First-principles data

Task: estimate the DFT (r2SCAN) result for La2PI (space group P-3m1).
Answer: heat of formation -1.63 eV atom⁻¹

Q: What does DFT (r2SCAN) give for TiSi17N24 (space group Pm)?
A: The heat of formation is -1.28 eV atom⁻¹.

Q: What does DFT (r2SCAN) give for VMoFe (space group I4mm)?
A: The V/N is 13.7 Å^3/atom.

Task: estimate the hybrid DFT (HSE06) result for Na2AgBi (space group P63/mmc).
Answer: computed E_g 0.00 eV

Q: What does hybrid DFT (HSE06) give for Li4TeO5 (space group I4/m)?
A: The magnetization M is 0.00 μB/atom.

Task: estimate the hybrid DFT (HSE06) result for SrAgAs (space group P63/mmc).
Answer: computed min. direct gap 0.43 eV

Task: estimate the DFT (r2SCAN) result for CsIO3 (space group R3m) (remark: without LO-TO splitting).
Answer: highest phonon wavenumber at q = 0 (without LO–TO splitting) 768 cm⁻¹

Q: What does DFT (r2SCAN) give for LiNbO3-type MgTiO3 (space group R3c)?
A: The maximum sound velocity over all directions is 9.35 km/s.

Q: What does DFT (r2SCAN) give for Sr5Ga5Si3H2 (space group R3m)?
A: The density is 4.21 g/cm³, the decomposition energy (negative if stable) is 30 meV atom⁻¹, the cohesive energy is 3.36 eV atom⁻¹ and the DOS at the Fermi level is 0.27 per eV per atom.

Task: estimate the DFT (r2SCAN) result for Re3C (space group P63/mmc).
Answer: density 19.09 g/cm³, decomposition energy (negative if stable) 200 meV atom⁻¹, cohesive energy 7.31 eV atom⁻¹ and DOS at the Fermi level 0.50 per eV per atom

Task: estimate the hybrid DFT (HSE06) result for spinel Y2CdSe4.
Answer: computed E_g 1.48 eV

Task: estimate the DFT (r2SCAN) result for Ba2SmTaO6 (space group C2/m).
Answer: density 7.48 g/cm³ and decomposition energy (negative if stable) -61 meV atom⁻¹

Task: estimate the DFT (r2SCAN) result for Ba2ZnF6 (space group I4/mmm).
Answer: density 5.56 g/cm³, decomposition energy (negative if stable) 4 meV atom⁻¹ and cohesive energy 4.87 eV atom⁻¹

Task: estimate the DFT (r2SCAN) result for SrBe3P3 (space group Pm-3n).
Answer: magnetization M 0.00 μB/atom

Q: What does DFT (PBEsol) give for LiMg2Au (space group Fm-3m)?
A: The heat of formation is -0.47 eV atom⁻¹.

Task: estimate the DD-r2SCANH with spin-orbit coupling result for BeRh2O4 (space group Fd-3m).
Answer: minimum direct energy gap less the fundamental gap with the dielectric-dependent hybrid DD-r²SCANH 0.20 eV

Task: estimate the DFT (r2SCAN) result for LuYS3 (space group Pnma).
Answer: density 5.70 g/cm³, decomposition energy (negative if stable) 31 meV atom⁻¹ and cohesive energy 5.80 eV atom⁻¹

Q: What does hybrid DFT (HSE06) give for Ge2(BO3)Br (space group P321)?
A: The computed E_g is 3.86 eV.

Task: estimate the r2SCAN+rVV10 result for glaserite-type Tl2MoO4 (space group P-3m1).
Answer: density 7.10 g/cm³, decomposition energy (negative if stable) 12 meV atom⁻¹ and cohesive energy 4.83 eV atom⁻¹

Q: What does DFT (PBEsol) give for Pr2MgAu4Hg2 (space group R-3m)?
A: The V/N is 22.1 Å^3/atom.

Task: estimate the r2SCAN+rVV10 result for Pb4PdSe4 (space group P-43m).
Answer: V/N 27.4 Å^3/atom

Q: What does DFT (r2SCAN) give for KCu2F5 (space group Cmmm)?
A: The heat of formation is -2.15 eV atom⁻¹.

Task: estimate the r2SCAN, from the optical spectrum result for BaPt (space group P63/mmc).
Answer: plasma frequency of the Drude term 2.41 eV

Q: What does optB86b-vdW give for WO2I2 (space group I4/mmm)?
A: The heat of formation is -1.32 eV atom⁻¹.